First-principles data

wurtzite AlN containing 25 at.% scandium relative to total cations, (0001) film at -1% biaxial strain, one quasi-random Al36Sc12N48 cell, uniform polarization reversal through the layered hexagonal structure
functional: r2SCAN+rVV10
P<sub>s</sub> = ΔP/2 along the c axis: 122.9 μC/cm²
average anion displacement relative to the cations: 1.148 Å
path-averaged Z* per anion: -2.97 e

α-quartz SiO2(0001) with 9.7 geminal silanols per nm², recoil ejection of H from the surface, kick along the outward normal to the H atom, which has 1 H-O bond to the surface and is outermost, 1.44 nm² cell at 0 K
functional: PBEsol on r2SCAN geometries
remark: not checked against measurements
frozen-geometry removal energy E<sub>rem</sub> of neutral H: 5.95 eV

MoCl5 adsorbed on Ru(0001), with a quarter layer of O in hcp hollows (2×2), coverage 0.99 per nm², intact
functional: r2SCAN+rVV10
remark: not checked against measurements; at best metastable, as a reacted form is lower in r2SCAN+rVV10
adsorption energy (negative if bound): -4.25 eV

β-Ga2O3 (space group C2/m), vacancy of Ga, charge -2, spin 1/2, on the Ga site with 4 O at a mean 1.84 Å, about Cs symmetry, nucleus: Ga with 6 O at 1.92 to 2.05 Å, part of the defect, 3.64 Å from the atom with the most spin
functional: HSE
remark: the state is in doubt; the isotropic part lacks core polarization
⁶⁹Ga A-tensor eigenvalue of least magnitude: -0.53 MHz
middle principal value of A(⁶⁹Ga) by magnitude: -1.72 MHz
⁶⁹Ga principal hyperfine coupling constant (largest in magnitude): -1.77 MHz

GaInO<sub>4</sub>Zn (space group No. 10), defect pair of a substitutional lithium impurity at the zinc site and an oxygen-site vacancy (LiZn–VO), with its cations ordered, on the O site with 3 In + 1 Zn neighbours at a mean 2.12 Å, net spin 1 μB at charge 0 and 0 μB at charge -1
functional: r2SCAN + one-dimensional multiphonon theory with HSE06 coupling
remark: one charge is never the lowest (negative U); one charge would lose its carrier to a band; such values missed their lab check badly, and real capture can be far faster
σ<sub>n</sub> (direct multiphonon, 300 K, q = 0): 1.5e-17 cm²

aqueous HCl + Si(OH)<sub>3</sub>(OGa(OH)<sub>2</sub>(H<sub>2</sub>O)) reaction that gives Si(OH)<sub>4</sub> + GaCl(OH)<sub>2</sub>(H<sub>2</sub>O), undissociated molecules at 1 mol/L in pure water, no explicit solvent
functional: DLPNO-CCSD(T)/CBS//B3LYP-D4 plus ωB97M-V/SMD solvation
remark: checked against only a few measurements
ΔG<sub>rxn</sub> at 25 °C: -52.5 kJ/mol

a shorted capacitor of wurtzite Al0.67Sc0.33N (0001) between N-ended WN(0001) electrodes, 8 cation planes thick, ordered alloy with zigzag chains of the rarer cation, NiAs-type WN strained to fit the film, abrupt single-domain model
functional: HSE06 band edges on the r2SCAN+rVV10 line-up
remark: this method missed its lab check; an electrode reconstructed; a band edge is near the Fermi level in r2SCAN+rVV10, so carriers may spill into the film
electron Schottky barrier height with polarization pointing away from the interface: 3.03 eV
Schottky barrier for electrons Φ<sub>Bn</sub> (P toward the contact): 3.42 eV
Φ<sub>p</sub> (P pointing away from the interface): 1.22 eV
Φ<sub>p</sub> (P pointing toward the interface): 0.84 eV

Si(110), with one H on each top Si atom, after replacing 4.8 H per nm² by Cl, reaction H(surface) + HCl(g) → Cl(surface) + H2(g), 1.25 nm² cell
functional: HSE06//r2SCAN+rVV10
remark: r2SCAN+rVV10 missed its lab check on metals
mean reaction energy between zero coverage and this coverage: -0.57 eV
mean ΔE<sub>rxn</sub> from 2.4 nm⁻² up to this coverage: -0.53 eV

appearance of H⁺ from gaseous YHCl<sub>2</sub> under electron impact (co-products: YCl<sub>2</sub> + 2 e⁻)
functional: CCSD(T)//ωB97X-D3(BJ)
remark: not checked against measurements
thermochemical reaction threshold ΔE(0 K): 16.62 eV

GaN, gallium–nitrogen divacancy (VGa–VN), charge +1, spin 1/2, about C1 symmetry, nucleus: Ga with 4 N at 1.93 to 1.95 Å, 1.93 Å from the atom with the most spin
functional: HSE
⁶⁹Ga quadrupole coupling constant: 8.18 MHz
EFG asymmetry (V<sub>xx</sub> − V<sub>yy</sub>)/V<sub>zz</sub>: 0.24
spin density integrated over the atom's Voronoi cell: -0.001 electrons
PAW-sphere s spin population of the atom: -0.006 electrons
integrated p spin density inside the atomic PAW sphere: -0.010 electrons
atomic d spin population ρ<sub>d</sub> (PAW sphere): 0.011 electrons

post-reactive complex for TaBr5 + AlCl3 → TaBr4Cl + AlBrCl2 (ligand exchange, gas phase), spin-zero state
functional: ωB97X-D3(BJ)
interatomic distance R(Ta-Br) for the bond cleaved during the reaction: 4.94 Å
bond order (Mayer) of the Ta–Br bond broken on going from reactants to products: 0.00
interatomic distance R(Al-Cl) for the bond cleaved during the reaction: 4.05 Å
bond order (Mayer) of the Al–Cl bond broken on going from reactants to products: 0.00
Ta–Cl distance (bond formed in the reaction): 2.30 Å
Mayer bond order (MBO) of the Ta–Cl bond created during the reaction: 1.26

wurtzite GaN with Mg on 8.33% of the cation sites and Ti on 8.33% of the cation sites, (0001) film at -2% biaxial strain, one quasi-random Ga40Mg4Ti4N48 cell
functional: r2SCAN+rVV10
mean BEC of N perpendicular to c: -2.65 e
mean c-axis Born effective charge of N: -2.83 e

Al<sub>3</sub>Ta-on-Al<sub>3</sub>Ta(110) thermal ALD (Al termination, Ta(N(CH<sub>3</sub>)<sub>2</sub>)5 first, Al(CH<sub>3</sub>)<sub>3</sub> second, H<sub>2</sub> third), doses: 10 Pa for 2 s then 100 Pa for 10 s then 100 Pa for 10 s, with 5 s purges
functional: a mean-field microkinetic model on RPBE//rev-vdW-DF2 (worse than guessing on published processes)
remark: this model missed its lab check; the model has no sink for the precursor's carbon, so any that stays limits growth; saturation is unsure, as dense layers rebuild the surface; no growth of Al3Ta; that may be false, as this functional puts deposition too far uphill
net Al growth per cycle at 100 °C: 0.00 atoms/nm²
net Ta growth per cycle at 100 °C: 0.00 atoms/nm²
net Al growth per cycle at 200 °C: 0.00 atoms/nm²
net Ta growth per cycle at 200 °C: 0.00 atoms/nm²

amorphous In-Ga oxide (In:Ga = 1:1), O atom (bonded to 2 In and 1 Ga; 2.77 Å from the defect) at interstitial H (charge -1; as a hydroxyl; nearest metals In at 2.6 Å, In at 2.7 Å, Ga at 2.8 Å, In at 2.8 Å and In at 3.0 Å)
functional: r²SCAN
remark: not checked against measurements; a learned potential made the glass; the structure isn't a minimum in HSE06; metals trap two of the electrons, and in HSE06 such forms are almost never as stable as charge +1; includes a lasting rearrangement of the glass; without the cell's charged background, about 0.2 eV higher per unit of positive charge; with the core hole its sign may differ
initial-state chemical shift of the O 1s binding energy from its mean in the defect-free film: -0.10 eV
ΔE<sub>B</sub>(O 1s, initial state) with respect to the same site in the defect-free cell: 0.04 eV

clean Ru(0001) vs. amorphous Al<sub>2</sub>O<sub>3</sub> with 7.2 OH/nm², initial uptake of bis(ethylcyclopentadienyl)ruthenium after the inhibitor butanal (100 Pa; a layer with a one-molecule gap in each cell wherever it stays), precursor at 10 Pa
functional: transition-state theory on optB88-vdW//r2SCAN+rVV10 (no better than guessing on published processes)
remark: r2SCAN+rVV10 missed its lab check on sticking probabilities; first steps on ideal surfaces, not a film's selectivity; one patch of a glass that a learned potential made; the limits are for a further step that takes 1 s or no time; the slab has a lower form; this approach missed its lab check on selectivity; uptake on Al2O3 is rough; uptake on Ru(0001) may be too high
minimum log10 ratio of the uptake rate on Ru(0001) to that on Al<sub>2</sub>O<sub>3</sub> at 150 °C: 0.0
upper bound for the uptake rate on Ru(0001) relative to that on Al<sub>2</sub>O<sub>3</sub>, as log10, at 150 °C: 14.1

bare W(110) surface, WCl5 adsorbed on a full inhibitor layer of (dimethylamino)trimethylsilane (bound by SiMe3(NMe2) → SiC5H14N* + ½ H2; 2.0 per nm²), less one molecule per cell,, 1.48 nm² cell
functional: transition-state theory on rev-vdW-DF2//r2SCAN+rVV10
remark: not checked against measurements; with estimated vibrations
molecular desorption activation energy from the local Arrhenius slope at 400 °C: 6.10 eV
log10 k<sub>des</sub> (k<sub>des</sub> in s⁻¹) for desorption of the intact molecule at 250 °C: -41.3
log10 k<sub>des</sub> (k<sub>des</sub> in s⁻¹) for desorption of the intact molecule at 400 °C: -28.1
log10 k<sub>des</sub> (k<sub>des</sub> in s⁻¹) for desorption of the intact molecule at 550 °C: -19.8

non-crystalline In–Ga–Zn oxide with [In]:[Ga]:[Zn] = 4:2:3, O atom (bonded to 2 In and 2 Zn at 1.93 to 2.47 Å), defect-free, quenched sample 6
functional: r²SCAN
remark: such values missed their lab check; a learned potential made the glass
NQCC C_Q for ¹⁷O: 4.22 MHz
electric-field-gradient (EFG) asymmetry η: 0.49

gaseous GeCl3(OEt), name: trichloro(ethoxy)germane
functional: ωB97M-V//ωB97X-D3(BJ)
anion energy change on optimisation from the neutral molecule's geometry: -1.50 eV

rhombohedral CNi<sub>3</sub>, r2SCAN structure
functional: GGA-PBEsol
specific Sharvin conductance, (0001) plane: 0.749 ×10¹⁵ S/m²
specific Sharvin conductance, (10-10) plane: 0.670 ×10¹⁵ S/m²
specific Sharvin conductance, (11-20) plane: 0.667 ×10¹⁵ S/m²
specific Sharvin conductance, (10-11) plane: 0.702 ×10¹⁵ S/m²

Pb (space group No. 225), (223) surface, unreconstructed, vicinal to (111)
functional: r2SCAN+rVV10 on rescaled PBEsol geometries
remark: not checked against measurements
specific surface energy: 0.50 J/m2
measured: Pb (fcc, Fm-3m): mean surface energy = 0.61 J/m² (best value, extrapolated to 0 K)

free-standing (001) slab of tetragonal (P42/nmc) ZrO<sub>2</sub> with 2 cation layers, indexed on a 3.6 × 3.6 × 5.2 Å cell, bare
functional: r2SCAN+rVV10
remark: not checked against measurements
bond length averaged over cation layer 1 as counted from each of the two surfaces: 2.027 Å

CH<sub>3</sub>NH<sub>2</sub> on Ni-terminated delta-Ni<sub>2</sub>Si(100) (axes b < a < c)
functional: r2SCAN+rVV10//rev-vdW-DF2
remark: the same calculation in rev-vdW-DF2 missed its lab check
adsorption energy E<sub>ads</sub> (negative = bound): -1.59 eV
formation energy relative to CH<sub>4</sub>(g), NH<sub>3</sub>(g) and H<sub>2</sub>(g): -0.44 eV

gas-phase reaction BiH2(NHtBu) → BiH2(NH2) + Me2C=CH2
functional: ωB97M-V//PBE0-D3(BJ)
remark: not checked against measurements
heat of reaction at 298 K (ΔH, negative if exothermic): 63.5 kJ/mol
reaction Gibbs energy, Δ<sub>r</sub>G, at T = 298 K and p = 1 bar: 9 kJ/mol
reaction Gibbs energy, Δ<sub>r</sub>G, at T = 500 K and p = 1 bar: -29 kJ/mol
reaction Gibbs energy, Δ<sub>r</sub>G, at T = 700 K and p = 1 bar: -66 kJ/mol

[ScF<sub>3</sub>(H<sub>2</sub>O)<sub>3</sub>] in aqueous solution, octahedral, singlet
functional: ωB97M-V/SMD//B3LYP-D4 with no outer waters
Sc partial atomic charge (IAO): 1.46 e
average IAO charge per F ligand: -0.64 e
average intrinsic atomic orbital (IAO) charge per coordinated water molecule: 0.15 e
IAO charge on the most positive H: 0.436 e

an adlayer of CH3O on Al/Ni-terminated NiAl(110), 0.94 nm² cell
functional: rev-vdW-DF2
remark: not checked against measurements
ΔE<sub>f</sub> per adsorbate at θ = 1.1 nm⁻² (ref. CH<sub>4</sub>(g), H<sub>2</sub>O(g), H<sub>2</sub>(g)): 0.21 eV
ΔE<sub>f</sub> per adsorbate at θ = 3.2 nm⁻² (ref. CH<sub>4</sub>(g), H<sub>2</sub>O(g), H<sub>2</sub>(g)): 0.18 eV
ΔE<sub>f</sub> per adsorbate at θ = 4.3 nm⁻² (ref. CH<sub>4</sub>(g), H<sub>2</sub>O(g), H<sub>2</sub>(g)): 0.15 eV
ΔE<sub>f</sub> per adsorbate at θ = 5.3 nm⁻² (ref. CH<sub>4</sub>(g), H<sub>2</sub>O(g), H<sub>2</sub>(g)): 0.20 eV
ΔE<sub>f</sub> per adsorbate at θ = 6.4 nm⁻² (ref. CH<sub>4</sub>(g), H<sub>2</sub>O(g), H<sub>2</sub>(g)): 0.22 eV
ΔE<sub>f</sub> per adsorbate at θ = 7.5 nm⁻² (ref. CH<sub>4</sub>(g), H<sub>2</sub>O(g), H<sub>2</sub>(g)): 0.24 eV

gaseous GeMe(NMe2), name: (dimethylamido)(methyl)germanium
functional: binary-encounter-Bethe (BEB) theory on Hartree-Fock orbitals with an ωB97M-V threshold
remark: not checked against measurements
maximum of the total ionization cross section σ<sub>ion</sub>(E) for electron collisions: 14.5 Å²
peak position of the electron-impact ionization cross section: 69 eV

aqueous cleavage of the Sn-O bond of Sn(CH3)(OH)2-OSn(OH)2CH3 (a cluster model of a tin-oxo resist) by HF2⁻, 3 further explicit waters, etchant at 1 mol/L, a path on which the metal first binds the new group
functional: LC-ωPBE-D3(BJ)/SMD//B3LYP-D4
remark: this method missed its lab check; in ωB97M-V/SMD it lies below a neighboring minimum, so is no barrier from that side; includes the metal's uptake of water; the metal may hold too few waters; forms with a further bridge, which can be much lower, were left out
ΔG at 25 °C from the separated reactants to the first transition state (Sn–F bond formation with hydrogen transfer): 10.5 kJ/mol

isolated slab with 4 metal-atom layers built from bulk non-polar Pbcn Hf<sub>0.5</sub>Zr<sub>0.5</sub>O<sub>2</sub> in the (010) orientation, indexed on a 4.9 × 5.7 × 5.2 Å cell, Hf and Zr in alternate planes, bare
functional: LDA on r2SCAN+rVV10 geometries
remark: not checked against measurements
specific surface energy (mean of both faces): 1.50 J/m2
total energy relative to the bulk m-phase (P21/c): 798.9 meV per cation
parent bulk phase energy with the monoclinic (P21/c) bulk set to zero: 194.4 meV per cation
vacuum-level difference ΔE<sub>vac</sub> between the two sides (absolute value): 0.15 eV

MoO<sub>2</sub>I* → MoO<sub>2</sub>* + I* on the Si-terminated tetragonal MoSi<sub>2</sub>(112) surface
functional: harmonic transition-state theory on rev-vdW-DF2
remark: this method missed its lab check on barriers; the surface itself rearranges
log10 of the forward rate coefficient in s⁻¹ at 200 °C: 11.6
log10 of the forward rate coefficient in s⁻¹ at 300 °C: 11.7
log10 of the forward rate coefficient in s⁻¹ at 400 °C: 11.8
log₁₀(k_−1/s⁻¹), reverse step, per site with θ = 1 for each reacting adsorbate, T = 300 °C: 10.8

pristine Ir(111), F atom (bonded to C; one of 2 alike) of intact adsorbed CF2, coverage 0.98 per nm²
functional: r2SCAN ΔSCF on r2SCAN+rVV10 geometries
remark: its lab check passed, but had no case like this
F 1s XPS peak position on a Fermi-referenced binding-energy scale calibrated with one measured line: 685.32 eV

decomposition of adsorbed CH<sub>3</sub>NCH to adsorbed CH<sub>3</sub>N and adsorbed CH on the Co(0001) surface
functional: r2SCAN+rVV10//rev-vdW-DF2
remark: not checked against measurements
surface reaction energy ΔE, each adsorbate in its own cell: -0.02 eV

amorphous HfO2 with 6.7 OH per nm², N atom (bonded to N and C, and to Hf of the surface) of intact adsorbed benzotriazole, coverage 0.84 per nm²
functional: r2SCAN ΔSCF on r2SCAN+rVV10 geometries
remark: its lab check passed, but had no case like this; one small patch, and a learned potential made the glass
BE(N 1s) relative to E<sub>vac</sub> of the surface prior to adsorption (single-line experimental calibration): 404.65 eV